Computed values

ωB97M(2)//PBE0-D3(BJ) predicts that the gas-phase reaction TaF4(NEtMe) → TaHF4 + MeN=CHMe (remark: not checked against measurements) has a reaction enthalpy ΔHr at T = 298 K of 202.6 kJ mol⁻¹.

RPBE gives a single Mo adatom on Pb-substituted Cu(111) (Pb in 1/4 of the top layer) (remark: not checked against measurements; the adatom is metastable, as it's lower once it enters or rearranges the surface; functionals disagree on its spin; the added element's arrangement is assumed) a surface migration energy by the hopping mechanism, easiest direction of 0.518 eV.

HSE06 ΔSCF on r2SCAN geometries predicts that the carbon–tellurium complex (C_Si–Te_Si) in Si-I (charge 0, atom: Te with 3 Si at 2.58 Å and 1 C at 3.06 Å, part of the defect) (remark: such values missed their lab check, which had only other elements; one k-point can split like atoms by about 0.3 eV) has a ΔEB(Te 3d) relative to Te_Si (q = +2) of -1.37 eV.

ωB97X-D3(BJ) predicts that gaseous Nb(SH)4⁺ (singlet, cation of: tetrakis(sulfanyl)niobium) has a Hirshfeld atomic charge of Nb of 0.68 e, a least positive Hirshfeld charge on one sulfanyl ligand of 0.05 e and a most positive Hirshfeld charge on one sulfanyl ligand of 0.11 e.

r²SCAN predicts that C on Si's site next to interstitial H in β-Si3N4 in P63/m (charge +1, C1 symmetry, atom: the defect's H, with 1 N as neighbours) has an Einstein frequency along the stiffest axis (all other atoms fixed) of 3502 cm-1, a single-atom vibrational frequency along the axis of intermediate stiffness with all other atoms frozen of 1123 cm-1 and a single-atom vibrational frequency in the softest direction with all other atoms frozen of 484 cm-1.

r2SCAN+rVV10 gives Hf0.5Zr0.5O2 with the monoclinic P21/c crystal structure (film constrained in plane to the (101) net of the polar phase, biaxially strained by -2%, own lowest-energy orientation, alloy modeled by one Hf16Zr16O64 SQS) (remark: not checked against measurements; the monoclinic phase is strongly distorted) a ⟨ε^S⟩, static relative permittivity of 28.8, a static permittivity normal to the film (at fixed strain, with its long axis at about 45° to the film's normal, its twofold axis in the film's plane and the normal within its acute angle) of 23.1, a direction-averaged optical permittivity of 4.71, a lowest principal static dielectric constant at constant strain of 16.4, a middle principal static relative permittivity at fixed strain of 23.8 and a largest eigenvalue of the static dielectric tensor at fixed strain of 46.1.

PBEsol on r2SCAN+rVV10 geometries predicts that rock-salt MgO with 2 Be for Mg in 16 formula units (one quasi-random cell, (001) film at -2% biaxial strain, space group P1, pseudocubic axes a ≤ b) (remark: not checked against measurements) has an average Born effective charge of O along the a axis of -1.95 e, a mean oxygen dynamical effective charge along the b axis of -1.96 e and a mean O Born charge Z* parallel to the c axis of -1.97 e.

scalar-relativistic Hartree-Fock predicts that an isolated Br⁰–Nb⁰ atom pair (for the lowest-energy unrestricted determinant found) (remark: unlike r2SCAN's) has a N↑ − N↓ at 0.3 Å separation of 2, a N↑ − N↓ at 0.6 Å separation of 2, a N↑ − N↓ at 0.7 Å separation of 2, a N↑ − N↓ at 0.8 Å separation of 2, a N↑ − N↓ at 0.9 Å separation of 2 and a N↑ − N↓ at 1 Å separation of 2.

r2SCAN-D4//ωB97X-D3(BJ) gives gaseous HfCl4(NH3) (name: amminetetrachlorohafnium) (remark: not checked against measurements) an ionisation energy (vertical) of 10.37 eV, an adiabatic ionisation potential (AIP) of 9.80 eV, a vertical EA of 0.40 eV, an electron affinity (adiabatic) of 0.72 eV and an anion vertical detachment energy of 1.62 eV.

ωB97X-D3(BJ) predicts that the ligand redistribution ZrF4(g) + AlH3(g) → ZrHF3(g) + AlH2F(g) has a reaction entropy change ΔS at 298 K and a pressure of 1 bar of 23.9 J/(mol K) and a vibrational zero-point term in ΔrH of 2.2 kJ mol⁻¹.

rev-vdW-DF2 predicts that a single Hf-for-Sc substitution 2.6 Å under the mixed Al–Sc termination of Al3Sc(111) has a vertical position of Hf above the clean surface's outermost atoms of -2.63 Å, a distance of Hf from the ideal lattice position of 0.04 Å, a Hf–Al NN distance of 2.85 Å, an atoms-in-molecules (AIM) charge of hafnium of 0.64 e and a Δr_max (host atoms) of 0.03 Å.

r2SCAN+rVV10 on rev-vdW-DF2 geometries gives an ordered monolayer of the amine C4H11N (R-NH2 → RNH2*, R = butyl) on clean Co(0001) (1-molecule cell, 3.81 molecules/nm²) (remark: not checked against measurements) a monolayer formation energy per molecule from the uncoated substrate and the vapor (negative values favorable) of -1.16 eV and a work function of the bare surface of 5.12 eV.

PBE0-D3(BJ)//ωB97X-D3(BJ) predicts that electron-impact ion-pair formation from gas-phase ReOF3 giving ReOF2⁺ and F⁻ (remark: not checked against measurements; a ground state's spin is unsure) has a 0 K thermochemical limit for the reaction of 10.41 eV.

HSE gives a silicon dangling bond back-bonded to three silicon atoms near the interface of HfO2 with Si(001) (0.6 Å below the upper HfO2/Si(001) interface (interface 1), in the Si) (remark: one site in one model; this method failed its lab check; includes rebonding) a vertical charge transition level above the Si VBM (charge 0 → -1) of 1.17 eV, a Franck-Condon shift in the final state of the 0 → -1 charge transition of 0.31 eV, a vertical charge transition level above the Si VBM (charge -1 → 0) of 0.43 eV, a Franck-Condon shift in the final state of the -1 → 0 charge transition of 0.43 eV and a mass-weighted atomic displacement on charge capture or emission, ΔQ (0/-1) of 5.5 amu^½ Å.

TASK on r2SCAN geometries gives InAs (F-43m) with C on 6.25% of the As sites (1.1×10²¹ cm⁻³) (periodic array of neutral dopants, at the undoped r2SCAN+rVV10 lattice, no spin-orbit coupling) (remark: not checked against measurements) a ΔE_VBM (doped minus undoped, host cores aligned) of 0.058 eV, a remaining spectral weight at the top of the valence band of 97 %, a percentage contribution of carbon to the valence band maximum (VBM) of 4.2 %, a host-core-aligned shift of the conduction band minimum (CBM) with doping of -0.134 eV, a fraction of spectral weight preserved at the conduction band edge of 96 % and a C character at the bottom of the conduction band of 4.7 %.

HSE gives Sb migration by the interstitial mechanism in 4H-SiC in P63mc (path: the lowest for long-range travel within one plane, charge +3) (remark: a rival form or path lies close; not checked against measurements) a lowest principal component of the activation elastic dipole tensor, transition state minus the orientation average of the ground state (positive if the crystal expands) of -3.5 eV, an intermediate principal value of the saddle-point elastic dipole tensor relative to the orientation-averaged ground state (positive = expansive) of -3.1 eV and a max. principal value of the migration dipole tensor, transition state minus orientational average of the ground state (> 0 for expansion) of 14.5 eV.

scalar-relativistic r2SCAN gives a pair of neutral Cs atoms in vacuum (energetically most favorable electronic state identified) an energy spacing of the two most stable electronic configurations identified at an interatomic distance of 1.1 Å of 0.23 eV, an energy spacing of the two most stable electronic configurations identified at an interatomic distance of 1.2 Å of 0.46 eV, an energy spacing of the two most stable electronic configurations identified at an interatomic distance of 1.3 Å of 0.15 eV, an energy spacing of the two most stable electronic configurations identified at an interatomic distance of 1.4 Å of 0.32 eV, an energy spacing of the two most stable electronic configurations identified at an interatomic distance of 1.5 Å of 0.72 eV and an energy spacing of the two most stable electronic configurations identified at an interatomic distance of 1.6 Å of 0.50 eV.

r2SCAN+rVV10 gives a free-standing (011) slab of polar orthorhombic (Pca21) Hf0.5Zr0.5O2 with 8 cation layers (polar axis c, Hf and Zr in alternate planes, at +1.5% biaxial strain, with 1 × (OH⁻ added on the positive face and H⁺ added on the negative face) per 39 Å² cell) (remark: not checked against measurements; sensitive to the arrangement of H; the k-mesh can miss a band edge) an ionization potential E_vac − E_VBM at the positively polarized surface of 6.86 eV, an IP on the negative side of the polarization of 5.41 eV, an electron affinity (EA) on the face with positive polarisation charge of 3.23 eV, an electron affinity (EA) on the face with negative polarisation charge of 1.78 eV and a calculated VBM–CBM gap (counting any surface states) of 3.62 eV.

RPBE//rev-vdW-DF2 gives the dissociation of adsorbed MoOCl4 into adsorbed MoOCl3 and Cl on O-precovered Mo(110) (10.7 O atoms per nm²) (supercell area of 1.12 nm²) (remark: the layer has a lower arrangement that the search missed; the barrier may be far too high, as the path may not begin at the reactant's lowest pose; the layer rearranges into a higher form than its reference, and a lower one may exist; a lower path, on which other bonds change too, may exist) a transition-state energy relative to the gas-phase reactant of -0.05 eV.

PBEsol on rescaled r2SCAN geometries gives a free-standing (100) nanofilm (thickness 0.44 nm) of CoSi in P213, cubic (8-atomic-layer slab, Co/Si termination on both sides, each cut 1.32 Å above the adjacent Co/Si layer) (remark: this method missed its lab check on elements' work functions) a workfunction ϕ of 4.82 eV.

ωB97M-V//r2SCAN+rVV10 predicts that dimethylbis(methylcyclopentadienyl)hafnium adsorbed on a full inhibitor layer of bis(dimethylamino)dimethylsilane (bound by SiMe2(NMe2)2 + H* → SiC4H12N* + C2H7N; 2.1 per nm²) on a-SiO2 with a surface OH coverage of 4.1 per nm² (surface cell area 1.45 nm²) (remark: not checked against measurements; one patch of a glass that a learned potential made; the slab has a lower form) has a molecular ΔE_ads (negative for binding) of -1.01 eV.

DD-r2SCAN predicts that the boron–vacancy complex (B_Mg–v_O) in rock-salt MgO (lowest-energy configuration for each charge state) (remark: not checked against measurements) has a lowest principal value of the force dipole tensor at defect charge q = +1, Fermi level at the top of the valence band (positive when it dilates the crystal) of 0.1 eV, an intermediate principal value of the elastic dipole tensor (positive = expansive) for charge state +1, Fermi level at the VBM of 1.8 eV and a largest principal elastic dipole component, q = +1, Fermi level referenced to and set at the VBM (positive sign for lattice dilation) of 8.4 eV.

PBEsol on HSE06 geometries gives a substitutional silicon impurity at the nitrogen site (Si_N) in w-AlN (charge +1, spin 1, about Cs symmetry, nucleus: Si with 4 Al at 2.26 to 2.41 Å, part of the defect and with the most spin) (remark: the isotropic part lacks core polarization) a ²⁹Si isotropic hyperfine coupling constant of -40.9 MHz and a b(²⁹Si) (A∥ = a + 2b) of 34.0 MHz.

HISS gives Cl interstitial in amorphous In-Ga-Zn-O (In:Ga:Zn = 3:2:1) (position occupied in the -1 charge state by chloride, with In–Cl bond distances of 2.59 and 2.86 Å, εF at the CBM, Cl chemical potential taken from ½Cl2) (remark: a learned potential made the glass; not checked against measurements; one site in one model; includes a lasting rearrangement of the glass) a defect formation energy E^f[X^q] for q = -1 of -0.56 eV.